* gaseous IrOCl2, name: dichlorooxoiridium: r²SCAN-D4//ωB97X-D3(BJ) (remark: not checked against measurements) vertical ionization potential 9.54 eV, adiabatic ionization energy 9.46 eV, adiabatic electron affinity (AEA) 2.64 eV, vertical electron detachment energy of the anion 3.17 eV
* gaseous InMe3(NH3), name: amminetrimethylindium: PBE0-D3(BJ)//ωB97X-D3(BJ) (remark: not checked against measurements) vertical ionization potential 8.21 eV, adiabatic ionization energy 7.31 eV
* gaseous [ZnCl2]2, name: zinc dichloride dimer: PBE0-D3(BJ)//ωB97X-D3(BJ) vertical ionization potential 10.65 eV
* gaseous SiH2(NHtBu)2, name: bis(tert-butylamino)silane (BTBAS): B2GP-PLYP-D3(BJ)//ωB97X-D3(BJ) (remark: not checked against measurements) vertical ionization potential 8.22 eV, adiabatic ionization energy 7.93 eV
* gaseous MoCl3Br, name: bromotrichloromolybdenum: B2GP-PLYP-D3(BJ)//ωB97X-D3(BJ) (remark: not checked against measurements) vertical ionization potential 8.52 eV, adiabatic ionization energy 8.46 eV, vertical electron affinity 1.90 eV, adiabatic electron affinity (AEA) 2.65 eV, vertical electron detachment energy of the anion 3.34 eV
* gaseous HfCl2(NH3), name: amminedichlorohafnium: CCSD(T)//ωB97X-D3(BJ) (remark: not checked against measurements) vertical ionization potential 6.37 eV, adiabatic ionization energy 5.80 eV, adiabatic electron affinity (AEA) 0.72 eV, vertical electron detachment energy of the anion 0.88 eV
* gaseous YO, name: yttrium monoxide: B2GP-PLYP-D3(BJ)//ωB97X-D3(BJ) (remark: not checked against measurements) vertical ionization potential 6.12 eV, adiabatic ionization energy 6.13 eV, vertical electron affinity 1.19 eV, adiabatic electron affinity (AEA) 1.25 eV, vertical electron detachment energy of the anion 1.25 eV
* gaseous CH2(SiH3)2, name: 1,3-disilapropane: PBE0-D3(BJ)//ωB97X-D3(BJ) vertical ionization potential 10.74 eV, adiabatic ionization energy 9.78 eV
* gaseous SnMeI, name: iodo(methyl)tin: ωB97M-V//ωB97X-D3(BJ) (remark: not checked against measurements) vertical ionization potential 8.48 eV, adiabatic ionization energy 8.27 eV, adiabatic electron affinity (AEA) 1.39 eV
* gaseous BCl2(NEtMe), name: dichloro(ethylmethylamino)borane: CCSD(T)//ωB97X-D3(BJ) vertical ionization potential 9.57 eV
* gaseous Se(OEt)2, name: diethoxoselenium: PBE0-D3(BJ)//ωB97X-D3(BJ) (remark: not checked against measurements) vertical ionization potential 8.35 eV, adiabatic ionization energy 7.90 eV, adiabatic electron affinity (AEA) 0.89 eV, vertical electron detachment energy of the anion 2.63 eV
* gaseous V(O)H, name: hydridooxovanadium: PBE0-D3(BJ)//ωB97X-D3(BJ) (remark: not checked against measurements) vertical ionization potential 8.65 eV, adiabatic ionization energy 8.26 eV, vertical electron affinity 1.22 eV, adiabatic electron affinity (AEA) 1.31 eV, vertical electron detachment energy of the anion 1.41 eV